Crystal, Space group, Functional, Remark, Result
hexagonal RhPdSn, "P6₃/mmc, no. 194", DFT (r2SCAN), -, states at Fermi level with spin-orbit coupling 0.37 per eV per atom
LaAu4InAl2, R-3m, DFT (r2SCAN), -, states at Fermi level with spin-orbit coupling 0.30 per eV per atom
MgCr2Ir3, P4/mmm, DFT (r2SCAN), -, states at Fermi level with spin-orbit coupling 0.69 per eV per atom; cohesive energy with spin-orbit coupling 4.91 eV/atom
CsCl-type ScIr, -, DFT (r2SCAN), -, states at Fermi level with spin-orbit coupling 0.16 per eV per atom; cohesive energy with spin-orbit coupling 6.30 eV/atom
LiPd6Bi, P4/mmm, DFT (r2SCAN), -, states at Fermi level with spin-orbit coupling 0.65 per eV per atom
tetragonal Ta₄Fe₃Ru, "P4/mmm, no. 123", DFT (r2SCAN), -, states at Fermi level with spin-orbit coupling 0.54 per eV per atom; cohesive energy with spin-orbit coupling 6.41 eV/atom
Y2Sc2Sn2N, I4/mmm, DFT (r2SCAN), -, states at Fermi level with spin-orbit coupling 0.57 per eV per atom
monoclinic PbCr₅S₈, "C2/m, no. 12", DFT (r2SCAN), -, states at Fermi level with spin-orbit coupling 0.21 per eV per atom
monoclinic Ca₃PdAu₃, "C2/m, no. 12", DFT (r2SCAN), -, states at Fermi level with spin-orbit coupling 0.36 per eV per atom
monoclinic Tl₆Se₂IBr₂, "C2/m, no. 12", r²SCAN+rVV10, -, states at Fermi level with spin-orbit coupling 0.42 per eV per atom
rhombohedral Pa₄PuO₁₀, "R3̄m, no. 166", DFT (r2SCAN), -, states at Fermi level with spin-orbit coupling 0.73 per eV per atom
cubic HfRhZnAl, "F4̄3m, no. 216", DFT (r2SCAN), -, states at Fermi level with spin-orbit coupling 0.30 per eV per atom; cohesive energy with spin-orbit coupling 4.75 eV/atom
rhombohedral Li₄AgNp₃Se₈, "R3̄m, no. 166", DFT (r2SCAN), -, states at Fermi level with spin-orbit coupling 0.40 per eV per atom
tetragonal Ta₂NiRu, "I4/mmm, no. 139", DFT (r2SCAN), -, states at Fermi level with spin-orbit coupling 0.63 per eV per atom; cohesive energy with spin-orbit coupling 6.68 eV/atom
monoclinic Pt₁₁Ga₅, "P2/m, no. 10", DFT (r2SCAN), -, states at Fermi level with spin-orbit coupling 0.32 per eV per atom
La2IrAu, R-3m, DFT (r2SCAN), -, states at Fermi level with spin-orbit coupling 0.38 per eV per atom
Pt3Au7, C2/m, DFT (r2SCAN), -, states at Fermi level with spin-orbit coupling 0.42 per eV per atom
monoclinic LiPaU₂S₄, "P2/m, no. 10", DFT (r2SCAN), -, states at Fermi level with spin-orbit coupling 0.67 per eV per atom
tetragonal Sc₂HfInC, "P4/mmm, no. 123", DFT (r2SCAN), -, states at Fermi level with spin-orbit coupling 0.39 per eV per atom
Ba5SrAu3, P2/m, DFT (r2SCAN), -, states at Fermi level with spin-orbit coupling 0.81 per eV per atom
hexagonal SrPt₃In₂, "P6/mmm, no. 191", DFT (r2SCAN), -, states at Fermi level with spin-orbit coupling 0.30 per eV per atom
orthorhombic MoNi₅Pt₆, "Immm, no. 71", DFT (r2SCAN), -, states at Fermi level with spin-orbit coupling 0.73 per eV per atom
tetragonal TiPt₆Zn, "P4/mmm, no. 123", DFT (r2SCAN), -, states at Fermi level with spin-orbit coupling 0.71 per eV per atom; cohesive energy with spin-orbit coupling 5.30 eV/atom
cubic DyNi₄Au, "F4̄3m, no. 216", DFT (r2SCAN), 4f levels left out, states at Fermi level with spin-orbit coupling 0.86 per eV per atom
tetragonal SmRu₄Sn₆, "I4̄2m, no. 121", DFT (r2SCAN), -, states at Fermi level with spin-orbit coupling 0.60 per eV per atom
cubic RhPtCuAl, "F4̄3m, no. 216", DFT (r2SCAN), -, states at Fermi level with spin-orbit coupling 0.36 per eV per atom; cohesive energy with spin-orbit coupling 5.16 eV/atom
orthorhombic IrCuAl₂, "Cmme, no. 67", DFT (r2SCAN), -, states at Fermi level with spin-orbit coupling 0.08 per eV per atom; cohesive energy with spin-orbit coupling 5.07 eV/atom
tetragonal Zr₅Si₂Sb, "I4/mcm, no. 140", DFT (r2SCAN), -, states at Fermi level with spin-orbit coupling 0.82 per eV per atom
tetragonal Sr₂Pt₄GaAl₃, "P4̄m2, no. 115", DFT (r2SCAN), -, states at Fermi level with spin-orbit coupling 0.44 per eV per atom
Sc7Bi, Fm-3m, DFT (r2SCAN), -, states at Fermi level with spin-orbit coupling 1.02 per eV per atom
YNiHf2N4, Cmcm, DFT (r2SCAN), -, states at Fermi level with spin-orbit coupling 0.21 per eV per atom; cohesive energy with spin-orbit coupling 6.52 eV/atom
monoclinic Rb₂Np₂TiS₆, "C2/m, no. 12", r²SCAN+rVV10, -, states at Fermi level with spin-orbit coupling 0.36 per eV per atom